With r2SCAN meta-GGA, we obtain for an extra O atom in amorphous Mo36Si18N46 (in one cell, at the highest saddle of the easiest endless path, with nearby atoms Mo 1.91, Mo 1.98, Mo 2.03, Mo 2.04 Å away) (remark: a learned potential made the glass) a Bader charge of O of -1.18 e, a rough partial volume of O of 13.9 Å³, a change in the cell's magnetic moment on adding O of 0.71 μB and a largest displacement of a host atom (one of N) of 0.78 Å.

With r²SCAN on HSE06 geometries, we obtain for C on N's site next to O on N's site in Si2N2O [Cmc21] (charge +1, spin 1/2, about C1 symmetry, nucleus: N with 3 Si at 1.69 to 1.74 Å, 2.82 Å from the atom with the most spin) (remark: in a test radical the isotropic part was over 25% off the all-electron value) an isotropic ¹⁴N hyperfine coupling a of 8.47 MHz and an axial ¹⁴N hyperfine coupling b (A∥ = a + 2b) of 2.01 MHz.

Calculations on a random distribution of Nb on the Al sublattice of CuAl₂ [I4/mcm] (Al-site fraction 4%, overall site fraction 2.9/100, no phonons, direction-averaged) with PBEsol + Kubo-Greenwood (remark: many defects may have changed form on relaxing) yield a residual resistivity of 43.2 μΩ cm and a residual resistivity per defect concentration of 15 μΩ cm per % of sites.

Calculations on interstitial O at the interfaces of SiO₂ on both polar surfaces of GaN (0.2 Å into the GaN from interface 1, the Ga face, (0001), of GaN against SiO2, bonded to 4 Ga at charge +2, bonded to 3 Ga at charge -2) with HISS (remark: one site in one model; includes a wider rearrangement of the stack; the defect moves or rebonds away from this site; its depth differs with its charge; the same calculation in HSE06 missed its lab check) yield an effective correlation energy U (charge +1) of 0.34 eV.

Calculations on an F atom (bonded to C, and to Hf of the surface) of intact adsorbed CF2 on a-HfO₂ with OH coverage of 6.7 nm⁻² (coverage 0.84 × 10¹⁴ cm⁻²) with PBEsol ΔSCF on r²SCAN+rVV10 geometries (remark: its lab check passed, but had no case like this; one small patch, and a learned potential made the glass; partly dissociated, with a bond stretched by over 18%; at best metastable, as a reacted form is lower; a bond of the surface opens) yield a core-level F 1s binding energy (from the vacuum level of the adsorbate-free surface, calibrated to one measured line) of 689.75 eV.

With HSE06 hybrid DFT, we obtain for a Ga vacancy near the Al₂O₃/As-terminated In₀.₅Ga₀.₅As(001) interface (d = 2.4 Å from interface 1 on the In₀.₅Ga₀.₅As side, upper In₀.₅Ga₀.₅As (001) face with As termination contacting Al₂O₃, 4×As coordination) (remark: one site in one model; one charge is only metastable; the defect moves or rebonds away from this site; includes a wider rearrangement of the stack; not converged with the cell's size; a lower state of another sort isn't counted; this method missed its lab check; includes rebonding) a mass-weighted displacement ΔQ between the charge states (+1/0) of 33.9 amu^½ Å.

Calculations on a vacancy of Se in 2H-WSe2 [P63/mmc] (net spin 0 μB at charge 0 and 1 μB at charge -1) with DD-r²SCAN (remark: such values missed their lab check) yield a vertical emission energy if radiative (electron capture at charge 0) of 0.20 eV, a vertical photoionization energy (electron release from charge -1) of 0.43 eV, a vertical emission energy if radiative (hole capture at charge -1) of 1.02 eV and a vertical photoionization energy (hole release from charge 0) of 1.24 eV.

Calculations on TiSi₂ [P6₂22] (C40-type structure) with r2SCAN meta-GGA yield a Bader charge of Si (on the site beside 5 Si and 5 Ti) of -0.61 e and a Bader charge of Ti (on the site beside 10 Si) of 1.23 e.

With rev-vdW-DF2, we obtain for MoCl₄ adsorbed on Al-precovered Mo(321) with 5.4 Al atoms per nm² (1.11 nm² surface supercell) (remark: it may split as it lands) a shortest bond from adsorbate Mo to surface Mo of 2.52 Å, a shortest bond from adsorbate Mo to surface Al of 2.89 Å, a shortest bond from adsorbate Cl to surface Al of 2.30 Å, a shortest bond from adsorbate Cl to surface Mo of 2.46 Å and a longest Mo-Cl bond length within the adsorbate of 2.54 Å.

Calculations on a Ga atom (bonded to 5 O; to 4 O without the defect; 2.43 Å from the defect) at interstitial H (charge -1; as a hydroxyl; nearest metals Ga at 2.4 Å, Ga at 2.5 Å, Ga at 2.9 Å, Ga at 3.0 Å and Ga at 3.2 Å) in a-Ga-Zn-O (cation ratio Ga:Zn = 5:1) with HSE06 on r²SCAN geometries (remark: such values missed their lab check; a learned potential made the glass; metals trap two of the electrons; includes a lasting rearrangement of the glass) yield a quadrupole coupling C_Q of ⁷¹Ga of -10.7 MHz.

With TASK on r²SCAN geometries, we obtain for Si_Ga-substituted α-Ga₂O₃ (R-3c) at an Si fraction of 1.56% on the Ga site, 6.5×10²⁰ cm⁻³ (periodic dopants in charge state q = 0, undoped lattice parameters from r2SCAN, w/o SOC) (remark: the same calculation in HSE06 missed its lab check) an optical effective mass (undoped host with as many electrons in rigid bands) of 0.388 m_e and a unscreened plasma energy (undoped host with as many electrons in rigid bands) of 1.52 eV.

Calculations on Zn_3 on Ru(0001) with every fcc hollow filled by H (minimum-energy configuration found, non-reacted with the surface) with DFT (PBEsol) (remark: the same calculation in r2SCAN+rVV10 missed its lab check) yield a binding energy per atom against isolated adatoms (positive if bound) of 0.45 eV, an energy per atom relative to the bulk metal of 0.44 eV and a binding energy per atom against free atoms (positive if bound) of 1.14 eV.

With r²SCAN+rVV10, we obtain for a C atom (in C8H24N4Ta; bonded to 3 H and N; one of 8 alike) of reacted Ta(NMe2)5 (split into C8H24FN4Ta (with F from the slab, with no bond to the surface) and C2H6N (on Si)) on Si(100)-(2×1):F with F–Si–Si–F dimers (coverage 0.85 × 10¹⁴ cm⁻²) (remark: other products may be lower) a shortest bond length C-H of 1.09 Å, a longest bond length C-H of 1.10 Å, a bond length C-N of 1.45 Å and a height above the adsorbate-free surface's top heavy atom of 4.3 Å.

Calculations on the V_Zr–S complex in ZrN [Fm-3m] (S adjacent to 1 N) with r2SCAN meta-GGA yield a Bader charge of S of -0.21 e and a Bader volume of S of 15.7 Å³.

Calculations on the band of the O-H stretch of weakly hydrogen-bonded OH bonded to Si (the higher in wavenumber of 2 such; one mode per cell) at the reacting site after the step O-H* + BCl3 → O-BCl2* + HCl on α-cristobalite SiO2(101) with 4.9 single silanols per nm² (1.6 nm² cell) with DFT (PBEsol) (remark: the product may have lower forms) yield a mean length of the stretching bonds of 0.978 Å.

Calculations on Nb on Zr's site next to interstitial O in monoclinic ZrO2 [P21/c] (charge -1, atom: Nb with 8 O at 1.94 to 2.48 Å, part of the defect) with PBEsol ΔSCF on r²SCAN geometries (remark: such values missed their lab check, which had only other elements) yield a core-level Nb 3d binding-energy shift (relative to Nb on Zr's site at charge +1) of -0.66 eV.

With RPBE//r²SCAN+rVV10, we obtain for the etch step (*Ge)2(*GeF)GeF + NH3(g) → (*Ge)2(*GeF)Ge(NH2) + HF(g) (NH3 replacing F) on Ge(100)-(2×1), with one F on each dimer atom (1.28 nm² cell) (remark: r2SCAN+rVV10 missed its lab check on barriers; a lower path may exist) an activation barrier (from the adsorbed state) of 0.44 eV, a transition-state energy (relative to the separated reactants) of 0.12 eV, a reverse barrier (from an intermediate) of 0.18 eV and an overall barrier (largest rise from any state to a later one, desorption included) of 0.64 eV.

With HSE06 hybrid DFT, we obtain for the vacancy-strontium pair (V(O)–Sr(La)) in hexagonal La₂O₃ (ground-state structure at each charge state q) (remark: not checked against measurements) a lowest principal value of the elastic dipole (positive if it expands the crystal) (charge +1, Fermi level at the valence band top) of 1.1 eV, a middle principal value of the elastic dipole (positive if it expands the crystal) (charge +1, Fermi level at the valence band top) of 1.5 eV and a highest principal value of the elastic dipole (positive if it expands the crystal) (charge +1, Fermi level at the valence band top) of 1.5 eV.

With HISS, we obtain for an O vacancy with added 2 H near the interface of monoclinic HfO2(001) on amorphous SiO2 (0.7 Å into the monoclinic HfO2 from interface 1) (remark: one site in one model; not checked against measurements) a binding energy (positive if bound) relative to 2 free H atoms (charge +2 before and after) of 5.18 eV, a binding energy (positive if bound) relative to 2 free H atoms (charge +1 before and after) of 3.89 eV, a binding energy (positive if bound) relative to 2 free H atoms (charge 0 before and after) of 5.99 eV, a binding energy (positive if bound) relative to 2 free H atoms (Fermi level at mid-gap of monoclinic HfO2) of 5.18 eV and a binding energy (positive if bound) relative to 2 free H atoms (Fermi level at the CBM of monoclinic HfO2) of 6.43 eV.

Calculations on the reaction SiCH3* + H* → CH4* + Si* on Si-terminated tetragonal MoSi2(112) precovered with 14.5 O per nm² (1.24 nm² surface supercell) with rev-vdW-DF2 (remark: this method missed its lab check on clean surfaces' barriers; the surface itself rearranges; the layer rearranges into a higher form than its reference, and a lower one may exist; the layer has a lower arrangement that the search missed; may include a further rebuilding of the surface) yield a reverse activation barrier from the separately adsorbed products of 1.73 eV.

With r²SCAN+rVV10, we obtain for cation–anion co-doped tetragonal Hf₀.₅Zr₀.₅O₂ (P42/nmc) with Al on 6.25% of cation sites and F on 3.12% of anion sites (cell and ions relaxed to zero stress, single Hf₁₅Zr₁₅Al₂O₆₂F₂ SQS cell) (remark: not checked against measurements) a shortest edge of the pseudocubic cell of 5.048 Å, a middle edge of the pseudocubic cell of 5.056 Å and a longest edge of the pseudocubic cell of 5.200 Å.

With PBE0-D3(BJ)/SMD//B3LYP-D4, we obtain for the aqueous cleavage of the W-N bond of WO2(OH)-NHWO2OH (a cluster model of the oxidised surface of a nitride of W) by H3PO4 (3 further explicit waters, etchant at 1 mol/L, a path on which the metal first binds the new group) (remark: this method missed its lab check; the vibrations don't confirm a saddle; the metal has fewer neighbors than in many solids, so may react far more easily than its film; the metal may hold too few waters; ωB97M-V's barriers on metals are below measured ones; forms with a further bridge, which can be much lower, were left out) a Gibbs energy barrier at 25 °C (largest rise from the reactants or any minimum reached first) of 30.3 kJ/mol and a log10 of the Eyring rate per bond in s⁻¹ (25 °C, 1 mol/L of etchant) of 7.5.

With harmonic transition-state theory on r²SCAN+rVV10//rev-vdW-DF2, we obtain for the reaction Ru(acac)3* → Ru(acac)2* + acac* on Al-terminated RuAl(100) precovered with 14.9 Al per nm² (1.61 nm² cell, acac: acetylacetonate) (remark: the same calculation in rev-vdW-DF2 missed its lab check on clean surfaces' barriers; the layer is metastable; may be too fast, as any rise to the separated fragments isn't counted) a log10 of the forward rate constant in s⁻¹ (200 °C) of 9.7, a log10 of the forward rate constant in s⁻¹ (300 °C) of 10.4, a log10 of the forward rate constant in s⁻¹ (400 °C) of 10.8 and a log10 of the reaction probability per collision from the gas (300 °C) of 0.0.

Calculations on an In atom (bonded to 5 O; to 6 O without the defect; 2.66 Å from the defect) at an O vacancy (charge +2; the missing O was bonded to 2 In and 2 Ga; nearest metals In at 2.2 Å, Ga at 2.3 Å, Ga at 2.4 Å, In at 2.7 Å and Ga at 3.3 Å) in InGaZnO₄ in the amorphous state with r2SCAN meta-GGA (remark: such values missed their lab check, which had only other elements; a learned potential made the glass) yield a quadrupole coupling C_Q of ¹¹⁵In of -317 MHz and a field-gradient asymmetry η of 0.76.